Calculated properties

AgCd2GaTe4 (Pmn21) by DFT (r2SCAN) => calculated smallest valence-to-conduction band gap at the same k-point 1.014 eV
chalcopyrite CuInSe2 (I-42d), +0.8% biaxial strain in the (110) plane by hybrid DFT (HSE06) => calculated smallest valence-to-conduction band gap at the same k-point 0.799 eV, strain energy 1.005 meV per atom, avg. in-plane stress (+ = tension) 0.799 GPa; vs measured: unstrained CuInSe2 (chalcopyrite, I-42d): band gap 1.02 eV (approximate)
BeHg4Se5 (I-4), +2% biaxial strain in the (001) plane, other dimensions held by hybrid DFT (HSE06) => calculated smallest valence-to-conduction band gap at the same k-point 0.487 eV, strain energy 7.351 meV per atom, avg. in-plane stress (+ = tension) 2.154 GPa
MgCdZn4Se2Te4 (C222, #21), shear strain of +1.2% between the [100] and [010] directions by hybrid DFT (HSE06) => calculated smallest valence-to-conduction band gap at the same k-point 2.063 eV
pyrite-type stannic oxide (Pa-3, #205), ε = +1% along [111], all other strain components zero by N12 => calculated smallest valence-to-conduction band gap at the same k-point 1.038 eV; vs measured: unstrained SnO2 (P42/mnm): band gap 3.5 eV (approximate)
CaMgO2 (P4/nmm) by PBEsol+D3(BJ) => calculated smallest valence-to-conduction band gap at the same k-point 3.156 eV
1T-tin(IV) sulfide, shear strain of +4.5% between the [11-20] and [1-100] directions by PBE0 => calculated smallest valence-to-conduction band gap at the same k-point 3.379 eV; vs measured: unstrained SnS2 (CdI2 type, P-3m1): smallest direct gap 2.88 eV (single crystal, forbidden direct transitions, optical absorption)
potassium phosphide (P6_3/mmc, #194) by hybrid DFT (HSE06) => calculated smallest valence-to-conduction band gap at the same k-point 0.900 eV